DFT results

crystal; symmetry; system; functional; result
Ca2YSe3; #164; with the lattice vectors of Ca2YS3; DFT (PBEsol); "density of states within about 0.2 eV of the Fermi level 0.201 states/eV per atom; shear modulus (Hill average) 51.95 GPa; Young's modulus (Hill average) 133.1 GPa; elastic constant C11 168.8 GPa; elastic constant C12 54.26 GPa; elastic constant C13 81.46 GPa"
Ti5Ta; #189; -; DFT (PBEsol); density of states within about 0.2 eV of the Fermi level 1.482 states/eV per atom
CoNi4Al5; #156; at 2 GPa; AM05; "density of states within about 0.2 eV of the Fermi level 0.714 states/eV per atom; spin polarisation near the Fermi level -22.95 %; largest spin moment on one atom 1.095 μB"
Mo2NbTe6; #12; -; r2SCAN+rVV10; density of states within about 0.2 eV of the Fermi level 0.245 states/eV per atom